Simulation summary

compound; symmetry; system; method; remark; result
α-copper(II) orthovanadate; P-1; -; DFT (PBEsol); -; "density of states within about 0.4 eV of the Fermi level 0.319 states/eV per atom; spin polarisation near the Fermi level -37.26 %; largest spin moment on one atom 0.505 μB"
intermetallic TaNbW₂Co₈; P3m1; -; DFT (r2SCAN); -; density of states within about 0.4 eV of the Fermi level 1.391 states/eV per atom
A15 trimolybdenum silicide; Pm-3n; rhodium-for-molybdenum substitution, 1 in 24; SOGGA; -; density of states within about 0.4 eV of the Fermi level 0.534 states/eV per atom
chromium iron arsenide CrFeAs; P-62m; tungsten-for-chromium substitution, 1 in 9; DFT (r2SCAN); not the ground state; "density of states within about 0.4 eV of the Fermi level 0.901 states/eV per atom; spin polarisation near the Fermi level 2.92 %; net spin moment of the cell 33.65 μB; largest spin moment on one atom 2.881 μB"
niobium rhenium sulfide NbReS₄; P-1; tantalum-for-niobium substitution, 1 in 6; HSE06+D3(BJ); doubtful: the cells may differ in a second way, such as a distortion that only some of them made, so their differences needn't come from the stated change; density of states within about 0.4 eV of the Fermi level 0.135 states/eV per atom
intermetallic CaMg₄Au₂; P4₂/mnm; -; hybrid DFT (HSE06); -; density of states within about 0.4 eV of the Fermi level 0.340 states/eV per atom
barium scandium lead oxide Ba₂ScPbO₆; Fm-3m; neutral interstitial hydrogen, 40-atom cell; hybrid DFT (HSE06); doubtful: the average over energy may be far from the value at the Fermi level itself, and can even change the other way; density of states within about 0.4 eV of the Fermi level 0.603 states/eV per atom
lanthanum platinum arsenide LaPtAs; P6₃/mmc; -; OFR2; -; density of states within about 0.4 eV of the Fermi level 0.336 states/eV per atom